Q: What does MACE-MPA-0 (machine-learned potential) give for Ru$_{2}$Co$_{2}$PtSi$_{10}$ [R3m, no. 160]?
A: The bulk modulus is 162 GPa.

Task: estimate the MACE-MPA-0+D3(BJ) (machine-learned potential) result for CaZn$_{3}$O$_{4}$ [Pmm2, no. 25].
Answer: bulk modulus 111 GPa

Task: estimate the SevenNet-l3i5 (machine-learned potential) result for EuCoPdAl$_{9}$ [P$\bar{6}$m2, no. 187].
Answer: bulk modulus 84 GPa

Task: estimate the PET-OMat-S (machine-learned potential) result for Zr2Nb2MoC5 [R-3m].
Answer: bulk modulus 260 GPa